rev-vdW-DF2 gives PtNiCr₂N (P4/mmm, tetragonal) (remark: doubtful: it includes the strain energy of another functional's geometry) an E_mix (ref. Ni₃PtN and Cr₃PtN, both Pm3̄m) of 41.86 meV/atom.